r²SCAN+U gives tetragonal Ca2CuF6 (P42/mnm) a volume of 14.1 Å³ per atom. DFT-r2SCAN gives Pd4PtCu3 (Pmma) a volume of 13.8 Å³ per atom. r²SCAN+rVV10 predicts that monoclinic TlRhBr6 (C2/m) has a volume of 33.1 Å³ per atom. DFT-r2SCAN gives trigonal RbRhTeO6 (P312) a volume of 16.6 Å³ per atom. r²SCAN+U gives monoclinic SrBiMnSbO6 (Pc) a volume of 13.3 Å³ per atom. DFT-r2SCAN predicts that orthorhombic SrAg5Ge2 (Immm) has a volume of 20.6 Å³ per atom. DFT-r2SCAN predicts that triclinic Mg5In6 (P-1) has a volume of 23.9 Å³ per atom. DFT-r2SCAN gives orthorhombic SrMgNi (Immm) a volume of 25.1 Å³ per atom. DFT-r2SCAN gives tetragonal PbCuF4 (I4/mcm) a volume of 14.7 Å³ per atom. DFT-r2SCAN predicts that tetragonal LaCoC2 (P41) has a volume of 13.5 Å³ per atom. DFT-r2SCAN gives tetragonal YZr2Rh (P4mm) a volume of 22.2 Å³ per atom. r²SCAN+rVV10 predicts that orthorhombic CsRhUSe3 (Cmcm) has a volume of 27.5 Å³ per atom. DFT-r2SCAN predicts that orthorhombic TiVMo3 (Cmcm) has a volume of 15.1 Å³ per atom. DFT-r2SCAN gives hexagonal Ti4CuC2S (P-6m2) a volume of 12.7 Å³ per atom. DFT-r2SCAN gives VMoMnFeAl (R3m) a volume of 13.7 Å³ per atom. DFT-r2SCAN gives monoclinic ZrCu3Ge2 (C2/m) a volume of 14.8 Å³ per atom.